Calculated properties

Si(111) surface with all other surface sites capped by H, reaction SiH3CH3(g) → SiH2CH3* + H* (dissociative adsorption) at two neighbouring top atoms (bare Si and bare Si), slab model with a 1.15 nm² lateral cell by r2SCAN+rVV10 → R(Si-Si) in the transition-state geometry, new bond 3.31 Å, d(H–Si) at the TS (bond formed) 1.77 Å, R(Si-H) in the transition-state geometry, bond broken 1.62 Å, lower bound on ν‡ (imaginary mode, absolute value) 64 cm^-1